DFT results

P42/nmc tetragonal ZrO2 containing 6.25% barium and 6.25% tungsten on the metal sites (cell and ions relaxed to zero stress, single Zr28Ba2W2O64 SQS cell) was studied in HSE06 (remark: not checked against measurements; the tetragonal cell is distorted, and is tetragonal only on average), where its shortest edge of the pseudocubic cell equals 5.140 Å, its middle edge of the pseudocubic cell equals 5.161 Å and its longest edge of the pseudocubic cell equals 5.252 Å.
Within rev-vdW-DF2//r²SCAN+rVV10, the reaction HfCl4 → HfCl3* + Cl* on w-CoO(0001) with a bridging OH density of 5.7 × 10¹⁴ cm⁻² (Co native oxide model) (cell footprint 1.40 nm²) (remark: r2SCAN+rVV10 missed its lab check on barriers; includes a rearrangement of the surface; this method nearly closes the oxide's gap) is found to have an activation barrier (from the adsorbed state) of 0.34 eV.